First-principles data

potassium gold zirconium selenide KAuZrSe3 [P21/m], 197Au Mössbauer spectrum by r²SCAN+rVV10 => QS(Au) -0.76 mm/s, principal EFG component Vzz at the Au site -6.98 ×10²¹ V/m², asymmetry parameter of the electric field gradient at Au 0.45
V-Cr-Ir compound VCr4Ir5 [P4/mmm] by r²SCAN+SOC => orbital moment of V for c-axis magnetisation -0.021 μB
Zr3AlC2 MAX phase [P63/mmc], n-type carriers by HSE06+SOC => Seebeck coefficient α for a doping density of 1e+18/cm³ at room temperature 4 uV/K, Seebeck coefficient α for a doping density of 1e+19/cm³ at room temperature 4 uV/K, Seebeck coefficient α for a doping density of 1e+20/cm³ at room temperature 4 uV/K, Seebeck coefficient α for a doping density of 1e+21/cm³ at room temperature 4 uV/K
Cr-Rh-Ga compound CrRh3Ga2 [P-3m1] by r²SCAN+SOC => m_orb(Cr) for M ∥ [123] 0.012 μB, local orbital moment on Cr for spin quantisation along the a axis 0.014 μB
Cd5 O1 S4 [I-4m2], cobalt substitutional on cadmium (Co_Cd), Wyckoff 4e, fractional coordinates (0, 0, 0.22), defect formation energy minimized over allowed chemical potentials by r²SCAN with HSE06 band edges (remark: further charges may be stable) => E_form (EF at midgap) 0.44 eV
barium platinum boride BaPt4B4 [I4/m] by r2SCAN meta-GGA => principal EFG component Vzz at the Pt site -11.9 ×10²¹ V/m², asymmetry parameter of the electric field gradient at Pt 0.12
Ni6Rh2Pt [C2/m] by r²SCAN+SOC => magnetocrystalline anisotropy coefficient 0.85 MJ/m³, anisotropy energy E_ani 0.072 meV per magnetic atom, anisotropy field 2.7 T, κ (magnetic hardness) 1.31, theoretical limit of the magnetic energy product (BH)_max 125 kJ/m³
Sr-Au-Ga-Al compound Sr2AuGa4Al3 [P-4m2], 197Au Mössbauer spectrum by r2SCAN meta-GGA => QS(Au) -0.87 mm/s, principal EFG component Vzz at the Au site -8.18 ×10²¹ V/m², asymmetry parameter of the electric field gradient at Au 0.00
Co-Ir compound CoIr [Pmma] by r2SCAN meta-GGA => Ir NQCC (absolute value) 167 MHz, highest Ir NQR frequency 87.2 MHz
La2Cr2C3 [C2/m] by r²SCAN+SOC => orbital moment of Cr with magnetisation in the [0.59 0 1] direction -0.010 μB
CsCl-type TiCo by BEEF-vdW => unit-cell parameter a 2.994 Å; vs observed: a = 2.986 Å (CsCl type)
Bi2 Cl1 Ir1 Se4 [C2/m], 193Ir Mössbauer spectrum by r²SCAN+rVV10 => QS(Ir) 1.48 mm/s, principal EFG component Vzz at the Ir site 8.80 ×10²¹ V/m², asymmetry parameter of the electric field gradient at Ir 0.74
O8 Se2 Sr1 Tl2 [R-3m], valence-band holes by HSE06+SOC => Seebeck coefficient α for a doping density of 1e+18/cm³ at 900 K 864 uV/K, Seebeck coefficient α for a doping density of 1e+19/cm³ at 900 K 666 uV/K, Seebeck coefficient α for a doping density of 1e+20/cm³ at 900 K 468 uV/K, Seebeck coefficient α for a doping density of 1e+21/cm³ at 900 K 268 uV/K
As1 Mg1 P1 Si1 [I212121] by r2SCAN meta-GGA => 1D u_rms(Mg) at 298 K 0.110 Å, 1D u_rms(Si) at 298 K 0.085 Å, 1D u_rms(As) at 298 K 0.090 Å, 1D u_rms(P) at 298 K 0.090 Å
Nb-Ga compound Nb5Ga13 [Cmmm] by r²SCAN+SOC (remark: The undoped crystal's own electrons and holes change the coefficient by 10 μV/K or more up to 10²¹ per cm³ at 300 K, up to 10²¹ at 600 K and up to 10²¹ at 900 K, and the second set's often at heavier doping and lower temperature too. Those values hang on the overlap, and on giving electrons and holes the same relaxation time. HSE06 gives these bands no gap) => intrinsic a-axis conductivity normalised by the relaxation time τ at room temperature 160 ×10¹⁸ per Ω m s, intrinsic a-axis conductivity normalised by the relaxation time τ at 600 K 160 ×10¹⁸ per Ω m s, intrinsic a-axis conductivity normalised by the relaxation time τ at 900 K 160 ×10¹⁸ per Ω m s, ratio of b-axis electrical conductivity to relaxation time at room temperature without doping 80 ×10¹⁸ per Ω m s, ratio of b-axis electrical conductivity to relaxation time at 600 K without doping 79 ×10¹⁸ per Ω m s, ratio of b-axis electrical conductivity to relaxation time at 900 K without doping 78 ×10¹⁸ per Ω m s
MgZrTi [P4/nmm] by r2SCAN meta-GGA => average QTAIM charge of Ti 0.20 e
V-Ru-Pt compound V2RuPt2 [C2/m] by r²SCAN+SOC => V orbital moment for magnetization along the b axis 0.017 μB, Ru orbital moment for magnetization along the b axis 0.035 μB, m_orb(V) for M ∥ [4 0 −1] 0.027 μB, m_orb(Ru) for M ∥ [4 0 −1] 0.034 μB
cobalt indium zirconium selenide CoInZrSe3 [Cmcm] by r2SCAN meta-GGA => antiferromagnetic transition temperature 48 K, TMF 128 K, Curie-Weiss temperature θCW -86 K, magnon energy bandwidth 43 meV
Ba2AlNbO6 [Fm-3m], Mn on Nb's site, in the growth that favours it most by r²SCAN with HSE06 band edges => defect formation energy at the valence band maximum (q = +2) 0.84 eV, defect formation energy at the valence band maximum (q = +1) 1.40 eV, defect formation energy at the valence band maximum (q = 0) 2.17 eV, defect formation energy at the valence band maximum (q = -1) 3.21 eV, defect formation energy at the valence band maximum (q = -2) 6.21 eV, defect formation energy at the valence band maximum (q = -3) 9.64 eV
MgCo3Ru3P4 [P-6m2] by r²SCAN+SOC => magnetocrystalline anisotropy coefficient -0.10 MJ/m³, anisotropy energy E_ani -0.030 meV per magnetic atom
sodium palladium iridium oxide Na3Pd3IrO8 [C2/m], 193Ir Mössbauer spectrum by r2SCAN meta-GGA => QS(Ir) 6.64 mm/s, principal EFG component Vzz at the Ir site 42.5 ×10²¹ V/m², asymmetry parameter of the electric field gradient at Ir 0.28
SrYMnS4 [P-1] by r²SCAN shifted to the HSE06 gap => theoretical absorption onset relative to the band gap 0.12 eV, direct absorption onset at α = 10 μm⁻¹ 1.89 eV, direct absorption coefficient at 589 nm 9.2 per μm, η_max of an ideal 0.5 μm thick solar cell (direct transitions only) 27.0 %
S2 Sr3 Te1 [P-3m1] by HSE06+SOC => ni(900 K) 2.1e+14 cm^-3
Cs2AgSbCl6 double perovskite [Fm-3m] by revTPSS => formation energy from the elements -1.31 eV atom⁻¹
Zr-V-Ga compound Zr6VGa2 [P-62m] by r2SCAN meta-GGA => mean spins by Hirshfeld partitioning (V) 1.13 μB
magnesium oxide MgO, hafnium substitutional on magnesium (Hf_Mg), at the defect's most favorable μ limit by r²SCAN with HSE06 band edges => defect formation energy at the valence band maximum (q = +2) -7.38 eV, defect formation energy at the valence band maximum (q = +1) -1.80 eV, defect formation energy at the valence band maximum (q = 0) 4.55 eV
Fe-Pt-Cu compound FePt2Cu2 [C2/m] by r2SCAN meta-GGA => principal EFG component Vzz at the Pt site -7.00 ×10²¹ V/m², asymmetry parameter of the electric field gradient at Pt 0.42
cesium mercury sulfide Cs2HgS2 [Pbam] by r²SCAN+rVV10 => principal EFG component Vzz at the Hg site -79.2 ×10²¹ V/m², asymmetry parameter of the electric field gradient at Hg 0.00
As1 Ca2 O7 V1 [Cm], at a temperature of 300 K by r2SCAN meta-GGA => lattice heat conductivity 3.9 W m-1 K-1, lattice thermal conductivity without isotope scattering 3.9 W m-1 K-1, lattice thermal conductivity at a crystallite size of 100 nm 3.1 W m-1 K-1, lattice thermal diffusivity (D_lat) 1.9 mm²/s, heat-capacity-weighted anharmonic phonon linewidth as a percentage of frequency 2.9
ZnC4O4·2H2O [C2/c], holes by HSE06+SOC (remark: The holes are so heavy that they may hop rather than move in bands, which the calculation assumes) => Seebeck coefficient α for a doping density of 1e+18/cm³ at 600 K 803 uV/K, Seebeck coefficient α for a doping density of 1e+19/cm³ at 600 K 604 uV/K, Seebeck coefficient α for a doping density of 1e+20/cm³ at 600 K 406 uV/K, Seebeck coefficient α for a doping density of 1e+21/cm³ at 600 K 208 uV/K
nickel iridium germanide Ni5IrGe2 [Pbam], 193Ir Mössbauer spectrum by r2SCAN meta-GGA => QS(Ir) -3.84 mm/s, principal EFG component Vzz at the Ir site -24.5 ×10²¹ V/m², asymmetry parameter of the electric field gradient at Ir 0.31
Hf-Fe-Rh-Sn compound HfFeRhSn [F-43m] by r²SCAN+SOC => local orbital moment on Fe for spin quantisation along the a axis 0.049 μB, local orbital moment on Rh for spin quantisation along the a axis 0.006 μB